DFT results

InGaO3 [R3c] / r²SCAN+D4 (remark: doubtful: it includes the strain energy of another functional's geometry) / mixing energy relative to Ga2O3 and In2O3 in the R-3c structure 24.07 meV/atom
ordered In0.5Ga1.5O3 [R3] / DFT (LDA) (remark: doubtful: it includes the strain energy of another functional's geometry) / mixing energy relative to Ga2O3 and In2O3 in the R-3c structure 20.97 meV/atom